Computed values

According to r2SCAN+rVV10, Ca/Zr co-substituted GaN in the layered hexagonal phase, kept flat, with cation-site fractions of 16.7% and 16.7%, respectively (ε_xx = ε_yy = -2% referred to the wurtzite phase's (0001) plane, one SQS realization, Ga32Ca8Zr8N48) has an effective coordination number of nitrogen of 2.9 and an average length of bonds to N of 1.909 Å. At the r2SCAN+rVV10 level, Zn/Sn co-substituted GaN in the layered hexagonal phase, kept flat, with cation-site fractions of 12.5% and 12.5%, respectively (zero external stress, random alloy modelled by one Ga36Zn6Sn6N48 SQS) shows an effective coordination number of nitrogen of 3.5 and an average length of bonds to N of 1.963 Å. At the r2SCAN+rVV10 level, zinc blende AlN with Be on 8.33% of the cation sites and Si on 8.33% of the cation sites (stress-free, one quasi-random Al40Be4Si4N48 cell) shows an effective coordination number of nitrogen of 3.9 and an average length of bonds to N of 1.865 Å.